DFT results

Task: estimate the r2SCAN+rVV10 result for a short-circuited metal-ferroelectric-metal capacitor with (001)-oriented Pca21 Hf₀.₅Zr₀.₅O₂ and RuAl(110) electrodes (8 cation planes thick, ordered alloy, CsCl-type RuAl strained to fit the film, abrupt single-domain model, polarization counted from cubic fluorite, with 1/2 F added for each outermost cation at its top interface, polarized away from the top interface, at the interface that the polarization points away from) (remark: not checked against measurements).
Answer: distance from the film's outermost cations to the electrode's first plane 3.06 Å, buckling of the electrode's first plane 0.79 Å, Bader charge of the nearer half of the electrode 6.37 e/nm², mean Bader charge of the film's outermost F -0.84 e, mean Bader charge of the film's outermost O -1.39 e and greatest height of the film's F beyond its outermost cations 1.51 Å

Q: What does r2SCAN+rVV10 give for a shorted capacitor of wurtzite AlN (0001) on Pt(111) and under Ti-ended TiN(111) (8 cation planes thick, fcc Pt and rock-salt TiN strained to fit the film, abrupt single-domain model, polarized toward the top interface, at the interface that the polarization points toward) (remark: not checked against measurements; an electrode reconstructed; the film reconstructed here)?
A: The distance from the film's outermost cations to the electrode's first plane is 2.25 Å, the buckling of the electrode's first plane is 0.00 Å, the Bader charge of the nearer half of the electrode is 4.64 e/nm², the mean Bader charge of the film's outermost N is -2.41 e and the greatest height of the film's N beyond its outermost cations is -0.61 Å.

Q: What does r2SCAN+rVV10 give for an MFM capacitor at 0 V (ferroelectric: Pca21 Hf₀.₅Zr₀.₅O₂ (111), both electrodes: Ir (111)) (6 cation planes thick, ordered alloy, fcc Ir strained to fit the film, abrupt single-domain model, polarization counted from cubic fluorite, with 1/2 O added and 1/2 H added for each outermost cation at its top interface, polarized away from the top interface, at the interface that the polarization points away from) (remark: not checked against measurements)?
A: The distance from the film's outermost cations to the electrode's first plane is 3.60 Å, the buckling of the electrode's first plane is 0.16 Å, the Bader charge of the nearer half of the electrode is 2.80 e/nm², the mean Bader charge of the film's outermost H is 0.64 e, the mean Bader charge of the film's outermost O is -1.22 e and the greatest height of the film's H beyond its outermost cations is 1.55 Å.

Task: estimate the r2SCAN+rVV10 result for a shorted capacitor of tetragonal (P4mm) BaTiO₃ (001) on SrO-ended SrRuO₃(001) and under SrO-ended SrVO₃(001) (17 cation planes thick, ending in TiO2, cubic perovskite SrRuO3 and cubic perovskite SrVO3 strained to fit the film, abrupt single-domain model, polarized away from the top interface, at the interface that the polarization points toward) (remark: not checked against measurements).
Answer: distance from the film's outermost cations to the electrode's first plane 1.88 Å, buckling of the electrode's first plane 0.11 Å, Bader charge of the nearer half of the electrode 0.58 e/nm², mean Bader charge of the film's outermost O -1.31 e and greatest height of the film's O beyond its outermost cations -0.08 Å

Task: estimate the r2SCAN+rVV10 result for a shorted FeCAP made of (001)-oriented Pca21 Hf₀.₅Zr₀.₅O₂ and (100)-oriented, oxygen-terminated IrO₂ electrodes (8 cation planes thick, ordered alloy, rutile IrO2 strained to fit the film, abrupt single-domain model, polarization counted from cubic fluorite, with 1/2 O removed and 1/2 F added for each outermost cation at its top interface, polarized toward the top interface, at the interface that the polarization points away from) (remark: not checked against measurements; an electrode reconstructed; the film became distorted at an interface; the film reconstructed here).
Answer: distance from the film's outermost cations to the electrode's first plane 1.73 Å, buckling of the electrode's first plane 0.40 Å, Bader charge of the nearer half of the electrode -0.72 e/nm², mean Bader charge of the film's outermost O -1.08 e and greatest height of the film's O beyond its outermost cations 1.51 Å

Q: What does r2SCAN+rVV10 give for a short-circuited Ni(001)/Hf₀.₅Zr₀.₅O₂(100)/Ni(001) capacitor with a tetragonal (P42/nmc) film (8 cation planes thick, ordered alloy, clamped to the polar phase's lattice, pseudocubic indices, fourfold axis in the plane along the polar phase's long axis, fcc Ni strained to fit the film, abrupt single-domain model, at the narrower of its two interfaces) (remark: not checked against measurements)?
A: The distance from the film's outermost cations to the electrode's first plane is 2.58 Å, the buckling of the electrode's first plane is 0.26 Å, the Bader charge of the nearer half of the electrode is 0.97 e/nm², the mean magnetic moment in the electrode's first plane is 0.73 μB, the mean Bader charge of the film's outermost O is -1.25 e and the greatest height of the film's O beyond its outermost cations is 1.08 Å.

Task: estimate the r2SCAN+rVV10 result for a w-AlN(0001) capacitor (Ni(001) electrodes, shorted, V = 0) (8 cation planes thick, fcc Ni strained to fit the film, abrupt single-domain model, at the interface that the polarization points toward) (remark: not checked against measurements; the electrode is strained by up to 5.8%).
Answer: distance from the film's outermost cations to the electrode's first plane 2.27 Å, buckling of the electrode's first plane 0.20 Å, Bader charge of the nearer half of the electrode -5.77 e/nm², mean magnetic moment in the electrode's first plane 0.57 μB, mean Bader charge of the film's outermost N -2.37 e and greatest height of the film's N beyond its outermost cations -0.61 Å

Q: What does r2SCAN+rVV10 give for a wurtzite-phase Al₀.₈₆Sc₀.₁₄N(0001) film with top and bottom WSi₂(110) electrodes shorted together (8 cation planes thick, ordered alloy with zigzag chains of the rarer cation, tetragonal WSi2 strained to fit the film, abrupt single-domain model, at the interface that the polarization points toward) (remark: not checked against measurements; the electrode is strained by up to 7.7%; an electrode reconstructed)?
A: The distance from the film's outermost cations to the electrode's first plane is 2.52 Å, the buckling of the electrode's first plane is 0.33 Å, the Bader charge of the nearer half of the electrode is -4.48 e/nm², the mean Bader charge of the film's outermost N is -2.31 e and the greatest height of the film's N beyond its outermost cations is -0.50 Å.